Q: What does r2SCAN meta-GGA give for the (110) In$_2$MnZr$_2$Se$_6$ surface (C2/m, no. 12) (film thickness 10.9 Å)?
A: The average nearest-neighbor distance is 2.638 Å, the vertical distance between the film's topmost and bottommost nuclei is 10.71 Å and the shortest nearest-neighbor distance is 2.531 Å.

Q: What does HSE06 hybrid DFT give for the (010) calcium peroxide surface (C2/c, no. 15) (film thickness 5.3 Å)?
A: The average nearest-neighbor distance is 1.734 Å, the vertical distance between the film's topmost and bottommost nuclei is 4.047 Å and the shortest nearest-neighbor distance is 1.450 Å.

Q: What does r2SCAN meta-GGA give for the (100) V$_8$Cr surface (I4/mmm, no. 139) (film thickness 8.8 Å)?
A: The average nearest-neighbor distance is 2.477 Å, the vertical distance between the film's topmost and bottommost nuclei is 7.106 Å and the shortest nearest-neighbor distance is 2.416 Å.

Task: estimate the r2SCAN meta-GGA result for the (10-10) Sc$_2$ZrO surface (P6$_3$/mmc, no. 194) (film thickness 5.4 Å).
Answer: average nearest-neighbor distance 2.355 Å, vertical distance between the film's topmost and bottommost nuclei 5.997 Å and shortest nearest-neighbor distance 2.146 Å

Q: What does r2SCAN meta-GGA give for the (010) Y$_3$Au$_4$Ga$_2$ surface (C2/m, no. 12) (film thickness 4.5 Å)?
A: The average nearest-neighbor distance is 2.773 Å, the vertical distance between the film's topmost and bottommost nuclei is 2.816 Å and the shortest nearest-neighbor distance is 2.666 Å.

Task: estimate the DFT (PBEsol) result for the (11-20) Ir$_2$CoZn surface (R3m, no. 160) (film thickness 6.7 Å).
Answer: average nearest-neighbor distance 2.493 Å, vertical distance between the film's topmost and bottommost nuclei 5.571 Å and shortest nearest-neighbor distance 2.413 Å

Q: What does r2SCAN meta-GGA give for the (010) HfZr$_2$Rh$_3$ surface (Immm, no. 71) (film thickness 8.7 Å)?
A: The average nearest-neighbor distance is 2.654 Å, the vertical distance between the film's topmost and bottommost nuclei is 6.485 Å and the shortest nearest-neighbor distance is 2.629 Å.

Task: estimate the r2SCAN meta-GGA result for the (001) Ba$_4$PdAu surface (C2/c, no. 15) (film thickness 12.7 Å).
Answer: average nearest-neighbor distance 3.146 Å, vertical distance between the film's topmost and bottommost nuclei 9.781 Å and shortest nearest-neighbor distance 3.083 Å

Task: estimate the rVV10 result for a sheet of Hf2VS4Te2 (C2/m) (1 layer).
Answer: average nearest-neighbor distance 2.577 Å, geometric thickness (center to center of the outermost atoms) 3.791 Å, length of lattice vector a 3.575 Å and lattice constant b 19.31 Å

Q: What does DFT (PBEsol) give for the (110) Heusler TiFe$_2$Al surface (film thickness 8.1 Å)?
A: The average nearest-neighbor distance is 2.439 Å, the vertical distance between the film's topmost and bottommost nuclei is 6.375 Å and the shortest nearest-neighbor distance is 2.414 Å.

Q: What does HSE06 hybrid DFT give for the (010) surface of BaCuBiSe3 (P21/m) (10.4 Å film)?
A: The average nearest-neighbor distance is 2.684 Å, the vertical distance between the film's topmost and bottommost nuclei is 9.030 Å and the shortest nearest-neighbor distance is 2.383 Å.

Q: What does r2SCAN meta-GGA give for the (110) surface of Mg5Ni (P4/mmm) (8.8 Å film)?
A: The average nearest-neighbor distance is 2.832 Å, the vertical distance between the film's topmost and bottommost nuclei is 6.782 Å and the shortest nearest-neighbor distance is 2.473 Å.

Q: What does HSE06 hybrid DFT give for the (110) NaLi$_2$Sb surface (Fm-3m, no. 225) (film thickness 7.2 Å)?
A: The average nearest-neighbor distance is 2.833 Å, the vertical distance between the film's topmost and bottommost nuclei is 4.815 Å and the shortest nearest-neighbor distance is 2.747 Å.

Task: estimate the r2SCAN meta-GGA result for the (110) Au$_4$Si surface (C222$_1$, no. 20) (film thickness 14.0 Å).
Answer: average nearest-neighbor distance 2.470 Å, vertical distance between the film's topmost and bottommost nuclei 12.85 Å and shortest nearest-neighbor distance 2.380 Å

Task: estimate the r2SCAN meta-GGA result for the (101) Ti$_4$MoN$_4$ surface (I4/m, no. 87) (film thickness 10.7 Å).
Answer: average nearest-neighbor distance 2.006 Å, vertical distance between the film's topmost and bottommost nuclei 9.561 Å and shortest nearest-neighbor distance 1.881 Å

Task: estimate the r2SCAN meta-GGA result for the (110) Ti$_5$Mn$_4$Co surface (P4/mmm, no. 123) (film thickness 6.2 Å) (remark: doubtful).
Answer: average nearest-neighbor distance 2.559 Å, vertical distance between the film's topmost and bottommost nuclei 4.568 Å and shortest nearest-neighbor distance 2.411 Å